{"formula": "hexagonal Ti4C2GeSn(11-20) surface", "sg": "P-6m2, #187", "case": "6.2-Å-thick slab", "xc": "vdW-DF", "mean density of states in a window of roughly ±0.2 eV centred on E_F [states/eV per atom]": 0.772}
{"formula": "tetragonal LaSb", "sg": "P4/mmm, #123", "xc": "DFT (r2SCAN)", "remark": "doubtful", "mean density of states in a window of roughly ±0.2 eV centred on E_F [states/eV per atom]": 0.399, "average v_F [10⁵ m/s]": 3.877}